With one-shot HSE06 on r2SCAN+rVV10 orbitals and geometries, we obtain for an isolated slab with 8 metal-atom layers built from bulk ferroelectric Pca21 HfO<sub>2</sub> in the (010) orientation (bare slab, in-plane cell relaxed, areas taken before relaxation, polar axis [001]) (remark: not checked against measurements; the k-mesh can miss a band edge) a bulk-referenced electron affinity (average of the two surfaces) of 2.36 eV.